At the PET-OMat-S (machine-learned potential) level, tetragonal intermetallic TiIrAl5 [P4/mmm, tetragonal] shows a shear modulus (VRH average) of 64.20 GPa, an aggregate Young's modulus Y (VRH) of 163.6 GPa, a C11 of 218.3 GPa, a C12 of 56.65 GPa, a C13 of 82.16 GPa and a C33 of 207.2 GPa.

According to PBEsol, monoclinic sodium thallium iron selenide (NaTlFe2Se4) [C2, monoclinic] (on the lattice of NaTlFe2S4) has a calculated bandgap of 0.00 eV.

At the HSE06 level, orthorhombic intermetallic LuPt [Cmcm, orthorhombic] shows a V/N of 21.2 Å3/atom.

At the HSE06 level, trigonal zinc hafnium nitride (ZnHfN2) [P3m1, trigonal] shows a calculated minimum direct band gap of 3.810 eV.

At the r2SCAN level, BeZnS2 [P-4m2] (-3% biaxial strain in the (001) plane) shows a strain-induced change in total energy of 13.52 meV/atom and a mean biaxial stress (tension positive) of -4.276 GPa.

According to PET-OMat-S (machine-learned potential), TiNi6In [P4/mmm] has a shear modulus (VRH average) of 75.69 GPa, an aggregate Young's modulus Y (VRH) of 197.8 GPa, a C11 of 234.2 GPa, a C12 of 139.0 GPa, a C13 of 138.5 GPa and a C33 of 231.3 GPa.

At the LC-ωPBE level, Ga6P2AsSb3 [P3m1] (+3.6% uniaxial strain along [0001], other dimensions held) shows a calculated minimum direct band gap of 4.239 eV.

According to DD-RSH-CAM, rhombohedral ordered BeMgSe1.5Te0.5 [R3m, rhombohedral] (+1% uniaxial strain along [1-100]) has a calculated bandgap of 2.61 eV.

According to PBEsol, Mo6SnGe [Pm-3] has a longitudinal sound speed in the polycrystalline material of 6.260 km s⁻¹, a shear sound speed (polycrystalline) of 3.393 km s⁻¹ and a θD from elastic constants of 451.5 K.

According to r2SCAN, Sr2MgBN3 [P4/mmm] has a V/N of 15.9 Å3/atom.

At the HSE06 level, trigonal TaSi2C3 [P3m1, trigonal] shows a ΔHf of -0.03 eV per atom.

According to r2SCAN, rhombohedral ZnSc4As4S [R3m, rhombohedral] has a V/N of 26.7 Å3/atom.